Formula & Space group & System & Method & Remark & Result \\
\hline
C (carbon) & Fd$\bar{3}$m & Be$_\text{C}$–Ge$_\text{C}$, charge 0, atom: Ge with 6 C at 1.83 to 2.33 Å and 1 Be at 1.98 Å, part of the defect & HSE06 ΔSCF on r2SCAN geometries & such values missed their lab check; one k-point can split like atoms by about 0.3 eV & Ge 2p BE shift referenced to the germanium-on-carbon defect with charge 0 0.54 eV \\
ordered Mg$_{0.125}$Zn$_{0.875}$Se & F$\bar{4}$3m & Pt$_\text{Mg}$, chemically ordered alloy & DD-RSH-CAM & spin-orbit coupling matters here, and is left out; less sure for a partly filled d or f shell; a charge may not be stable & (1-/2-) thermodynamic transition level above the valence band edge 3.03 eV; (1-/2-) thermodynamic transition level below the conduction band edge 0.17 eV \\